DFT results

Compound  Space group  Case  Functional  Remark  Result
Rh$_{10}$NiPt  I4/mmm  -  WC  -  magnetization M 0.00 μB/atom
Cd$_{3}$Zn$_{2}$Te$_{5}$  Imm2  -  Stillinger-Weber (force field)  -  bulk elastic modulus 48 GPa
Nb$_{5}$Mo$_{3}$  Pmm2  -  PET-OMat-S (machine-learned potential)  -  lowest Γ-point phonon frequency excluding acoustic modes (imaginary reported as negative) 118.3 cm⁻¹
Li$_{2}$InI$_{3}$  P$\bar{4}$m2  at 4 GPa  DFT (LDA)  without LO-TO splitting  highest phonon wavenumber at q = 0 (without LO–TO splitting) 452 cm⁻¹
SrSn$_{2}$Te$_{3}$  P$\bar{3}$m1  -  TM  -  mean atomic volume 33.3 Å^3/atom
Fe2Pt  Cmmm  -  vdW-DF2  -  N(E) within ~0.2 eV of E$_{F}$ 1.051 states/eV per atom; spin polarization around the Fermi energy -62.35 %; largest local magnetic moment (spin contribution) 2.780 μ_B
Ni2Ga2Ge  P-3m1  -  hybrid DFT (HSE06)  -  computed band gap 0.00 eV
Hg$_{2}$Te$_{2}$Se$_{3}$S  Cm  -1.5% biaxial strain in the (001) plane  rVV10  -  mean atomic volume 27.5 Å^3/atom
SrFe2SiP  I4mm  on the lattice of CaFe2SiP  hybrid DFT (HSE06)  -  computed band gap 0.00 eV
InAu$_{2}$Sb  R$\bar{3}$m  -  DFT (PBEsol)  -  N(E) within ~0.2 eV of E$_{F}$ 0.435 states/eV per atom; ⟨v$_{F}$⟩ 11.09 10⁵ m/s
Hf$_{4}$CN$_{3}$  Pm$\bar{3}$m  -  hybrid DFT (HSE06)  -  computed band gap 0.00 eV
NaLa$_{2}$TaS$_{3}$O$_{3}$  Pc  -  DFT (r2SCAN)  -  ΔH$_{f}$ -2.59 eV per atom
Cs$_{2}$TiF$_{4}$Cl$_{2}$  C2/m  -  HISS  -  computed band gap 5.79 eV
Pd6InSn  Fm-3m  -  MS2  -  ΔH$_{f}$ -0.53 eV per atom
NaZn$_{2}$AlTe$_{4}$  I$\bar{4}$2m  -  DFT (PBEsol)  -  lowest Γ-point phonon frequency excluding acoustic modes (imaginary reported as negative) 35.00 cm⁻¹
Ga$_{3}$AsSb$_{2}$  Imm2  -  DFT (LDA)  doubtful: it includes the strain energy of another functional's geometry  ΔH$_{f}$ -0.18 eV per atom
MnSeF  P3m1  +1.5% shear strain between [11-20] and [1-100]  hybrid DFT (HSE06)  -  N(E) within ~0.2 eV of E$_{F}$ 0.203 states/eV per atom; spin polarization around the Fermi energy 99.73 %; largest local magnetic moment (spin contribution) 4.165 μ_B
Au$_{2}$SnTe$_{3}$  Cmc2$_{1}$  -  rVV10  doubtful: the cells may differ in a second way, such as a distortion that only some of them made, so their differences needn't come from the stated change  mean atomic volume 34.3 Å^3/atom
VInF$_{3}$  Pm$\bar{3}$m  -3% biaxial strain in the (111) plane  LDA (VWN)  -  magnetization M 0.00 μB/atom
Sr$_{2}$ZrTiO$_{6}$  C2/m  +1.6% biaxial strain in the (001) plane  DFT (r2SCAN)  -  unit cell dimension a 9.958 Å; lattice constant b 5.761 Å; cell parameter along the c axis 5.688 Å; D$_{calc}$ 5.171 g/cm³; average nearest-neighbor distance ⟨d$_{NN}$⟩ 2.103 Å; distance from strontium to the closest atom in its first coordination shell 2.546 Å
D019 MoIr$_{3}$  -  +1.5% biaxial strain in the (0001) plane  PET-OMat-S (machine-learned potential)  -  lowest Γ-point phonon frequency excluding acoustic modes (imaginary reported as negative) 84.34 cm⁻¹
SrRu$_{2}$GeAs  I4mm  +2% biaxial strain in the (001) plane  hybrid DFT (HSE06)  -  computed band gap 0.00 eV
HgScAu$_{2}$Si$_{2}$  P$\bar{6}$m2  +1.5% biaxial strain in the (0001) plane  hybrid DFT (HSE06)  -  lowest Γ-point phonon frequency excluding acoustic modes (imaginary reported as negative) 60.92 cm⁻¹
vanadium disulfide  R3m  -3.6% uniaxial strain along [1-100], other dimensions held  HSE06+D3(BJ)  -  lowest Γ-point phonon frequency excluding acoustic modes (imaginary reported as negative) 245.3 cm⁻¹